First-principles data

Crystal	Symmetry	Functional	Plasma frequency [eV]	Rms Fermi velocity [×10⁵ m/s]	Resistivity times mean free path [×10⁻¹⁶ Ω m²]	Lowest plasma frequency [eV]	Highest plasma frequency [eV]	Resistivity times mean free path along best axis [×10⁻¹⁶ Ω m²]
Zn2Ni5V	I4/mmm	r2SCAN meta-GGA	2.90	2.81	18.1	2.69	3.00	16.2